Calculations on a Ga atom (neighbours O at 1.85, 1.87, 1.87 and 1.88 Å; nearest metal In at 2.93 Å; 3.9 Å from the defect) at an O vacancy holding two H (charge +1; as two H on metals; the missing O was bonded to 1 Ga and 2 Zn; nearest metals Zn at 1.8 Å, Ga at 2.2 Å, Zn at 2.5 Å, Zn at 3.3 Å and Ga at 3.7 Å) in amorphous InGaZnO4 of low density (5.53 g/cm³) with HSE06 on r2SCAN geometries (remark: a learned potential made the glass; the structure isn't a minimum in HSE06; this form is never the stable one in HSE06) yield a s contribution to the local spin moment in the PAW sphere of -0.001 electrons, a spin-up minus spin-down p occupancy of the atom's PAW sphere of -0.002 electrons and a d contribution to the atomic spin moment inside the PAW sphere of 0.002 electrons.